DFT results

| Formula | Space group | Method | Result |
|---|---|---|---|
| BaRh2O6 | #162 | r2SCAN | mean phonon frequency 346 cm⁻¹; TD derived from the average phonon frequency 663 K; largest phonon band gap 0 cm⁻¹; zero-point energy correction 64.3 meV/atom; specific heat capacity at constant volume cV (T = 298 K) 0.393 J g⁻¹ K⁻¹ |
| La3CdAlS7 | P63 | r2SCAN | average frequency weighted by the La partial VDOS 102 cm⁻¹; average frequency weighted by the Cd partial VDOS 102 cm⁻¹; average frequency weighted by the Al partial VDOS 332 cm⁻¹; average frequency weighted by the S partial VDOS 222 cm⁻¹ |
| LaAsP4 | P21/m | r2SCAN | average frequency weighted by the La partial VDOS 106 cm⁻¹; average frequency weighted by the As partial VDOS 153 cm⁻¹; average frequency weighted by the P partial VDOS 293 cm⁻¹ |
| iron diiodide (FeI2) | #12 | r2SCAN+U+rVV10 | average frequency weighted by the Fe partial VDOS 131 cm⁻¹; average frequency weighted by the I partial VDOS 85 cm⁻¹ |
| Bi2WO4(TeO3)2 | #15 | r2SCAN+rVV10 | average frequency weighted by the Bi partial VDOS 100 cm⁻¹; average frequency weighted by the W partial VDOS 195 cm⁻¹; average frequency weighted by the Te partial VDOS 187 cm⁻¹; average frequency weighted by the O partial VDOS 417 cm⁻¹ |
| Tl5Se2I | #140 | r2SCAN+rVV10 | average frequency weighted by the Tl partial VDOS 46 cm⁻¹; average frequency weighted by the Se partial VDOS 91 cm⁻¹; average frequency weighted by the I partial VDOS 63 cm⁻¹ |
| Sn2OF2 | #12 | r2SCAN+rVV10 | average frequency weighted by the Sn partial VDOS 127 cm⁻¹; average frequency weighted by the O partial VDOS 410 cm⁻¹; average frequency weighted by the F partial VDOS 204 cm⁻¹ |
| LaAsTe | #62 | r2SCAN+rVV10 | mean phonon frequency 118 cm⁻¹; TD derived from the average phonon frequency 227 K; largest phonon band gap 0 cm⁻¹; zero-point energy correction 22.0 meV/atom; specific heat capacity at constant volume cV (T = 298 K) 0.213 J g⁻¹ K⁻¹ |
| bastnäsite-(Ce) (cerium(III) carbonate fluoride) | - | r2SCAN+U | average frequency weighted by the Ce partial VDOS 136 cm⁻¹; average frequency weighted by the C partial VDOS 1011 cm⁻¹; average frequency weighted by the O partial VDOS 502 cm⁻¹; average frequency weighted by the F partial VDOS 287 cm⁻¹ |
| CaIr2P2 | P3221 | r2SCAN | average frequency weighted by the Ca partial VDOS 162 cm⁻¹; average frequency weighted by the Ir partial VDOS 136 cm⁻¹; average frequency weighted by the P partial VDOS 367 cm⁻¹ |
| Sr3(BO3)As | P63/mmc | r2SCAN | average frequency weighted by the Sr partial VDOS 127 cm⁻¹; average frequency weighted by the B partial VDOS 893 cm⁻¹; average frequency weighted by the As partial VDOS 118 cm⁻¹; average frequency weighted by the O partial VDOS 456 cm⁻¹ |
| MgPd2Sn | #225 | r2SCAN | average frequency weighted by the Mg partial VDOS 234 cm⁻¹; average frequency weighted by the Pd partial VDOS 90 cm⁻¹; average frequency weighted by the Sn partial VDOS 127 cm⁻¹ |
| Fe3AlC | R-3m | r2SCAN | average frequency weighted by the Fe partial VDOS 219 cm⁻¹; average frequency weighted by the Al partial VDOS 243 cm⁻¹; average frequency weighted by the C partial VDOS 668 cm⁻¹ |
| Mn3Co4Ga | #139 | r2SCAN | average frequency weighted by the Mn partial VDOS 241 cm⁻¹; average frequency weighted by the Co partial VDOS 221 cm⁻¹; average frequency weighted by the Ga partial VDOS 191 cm⁻¹ |
| CsSm2CuSe4 | #63 | r2SCAN+rVV10 | average frequency weighted by the Cs partial VDOS 74 cm⁻¹; average frequency weighted by the Sm partial VDOS 102 cm⁻¹; average frequency weighted by the Cu partial VDOS 112 cm⁻¹; average frequency weighted by the Se partial VDOS 139 cm⁻¹ |
| D88 Zr5Si3 | - | r2SCAN | average frequency weighted by the Zr partial VDOS 170 cm⁻¹; average frequency weighted by the Si partial VDOS 289 cm⁻¹ |
| Na5Dy4Si4O16F | #82 | r2SCAN | average frequency weighted by the Na partial VDOS 172 cm⁻¹; average frequency weighted by the Dy partial VDOS 144 cm⁻¹; average frequency weighted by the Si partial VDOS 602 cm⁻¹; average frequency weighted by the O partial VDOS 471 cm⁻¹; average frequency weighted by the F partial VDOS 266 cm⁻¹ |
| RuSbO4 | #14 | r2SCAN | average frequency weighted by the Ru partial VDOS 256 cm⁻¹; average frequency weighted by the Sb partial VDOS 233 cm⁻¹; average frequency weighted by the O partial VDOS 476 cm⁻¹ |
| MgHg2S3 | Imm2 | r2SCAN+rVV10 | average frequency weighted by the Mg partial VDOS 258 cm⁻¹; average frequency weighted by the Hg partial VDOS 55 cm⁻¹; average frequency weighted by the S partial VDOS 241 cm⁻¹ |
| M'-gadolinium orthotantalate | - | r2SCAN | average frequency weighted by the Gd partial VDOS 139 cm⁻¹; average frequency weighted by the Ta partial VDOS 186 cm⁻¹; average frequency weighted by the O partial VDOS 451 cm⁻¹ |
| AgGeSbO5 | C2/c | r2SCAN | average frequency weighted by the Ag partial VDOS 92 cm⁻¹; average frequency weighted by the Ge partial VDOS 297 cm⁻¹; average frequency weighted by the Sb partial VDOS 239 cm⁻¹; average frequency weighted by the O partial VDOS 459 cm⁻¹ |
| RuOCl2 | #71 | r2SCAN+rVV10 | average frequency weighted by the Ru partial VDOS 221 cm⁻¹; average frequency weighted by the O partial VDOS 500 cm⁻¹; average frequency weighted by the Cl partial VDOS 222 cm⁻¹ |
| PtSnSe4 | #10 | r2SCAN+rVV10 | average frequency weighted by the Pt partial VDOS 144 cm⁻¹; average frequency weighted by the Sn partial VDOS 138 cm⁻¹; average frequency weighted by the Se partial VDOS 161 cm⁻¹ |
| RbSbBrF3 | #2 | r2SCAN | average frequency weighted by the Rb partial VDOS 74 cm⁻¹; average frequency weighted by the Sb partial VDOS 146 cm⁻¹; average frequency weighted by the Br partial VDOS 74 cm⁻¹; average frequency weighted by the F partial VDOS 269 cm⁻¹ |
| MgAl10O16 | #160 | r2SCAN | average frequency weighted by the Mg partial VDOS 381 cm⁻¹; average frequency weighted by the Al partial VDOS 444 cm⁻¹; average frequency weighted by the O partial VDOS 530 cm⁻¹ |
| AgMn3O8 | #12 | r2SCAN+U | average frequency weighted by the Ag partial VDOS 123 cm⁻¹; average frequency weighted by the Mn partial VDOS 340 cm⁻¹; average frequency weighted by the O partial VDOS 407 cm⁻¹ |
| AgCuZnSnTe4 | #82 | r2SCAN+rVV10 | average frequency weighted by the Ag partial VDOS 85 cm⁻¹; average frequency weighted by the Cu partial VDOS 129 cm⁻¹; average frequency weighted by the Zn partial VDOS 130 cm⁻¹; average frequency weighted by the Sn partial VDOS 126 cm⁻¹; average frequency weighted by the Te partial VDOS 112 cm⁻¹ |
| Ni2HfSb | #194 | r2SCAN | average frequency weighted by the Ni partial VDOS 168 cm⁻¹; average frequency weighted by the Hf partial VDOS 109 cm⁻¹; average frequency weighted by the Sb partial VDOS 150 cm⁻¹ |
| Mn3SnC | #221 | r2SCAN | average frequency weighted by the Mn partial VDOS 187 cm⁻¹; average frequency weighted by the Sn partial VDOS 119 cm⁻¹; average frequency weighted by the C partial VDOS 524 cm⁻¹ |
| CoTeO4 | #14 | r2SCAN+U | average frequency weighted by the Co partial VDOS 209 cm⁻¹; average frequency weighted by the Te partial VDOS 253 cm⁻¹; average frequency weighted by the O partial VDOS 462 cm⁻¹ |
| Ca3Al2N4 | #52 | r2SCAN | average frequency weighted by the Ca partial VDOS 208 cm⁻¹; average frequency weighted by the Al partial VDOS 438 cm⁻¹; average frequency weighted by the N partial VDOS 478 cm⁻¹ |
| ZrCoP | #62 | r2SCAN | average frequency weighted by the Zr partial VDOS 197 cm⁻¹; average frequency weighted by the Co partial VDOS 204 cm⁻¹; average frequency weighted by the P partial VDOS 336 cm⁻¹ |